DFT results

Li4SiCO6 [C2]; DFT-PBE; V/N 11 Å^3/atom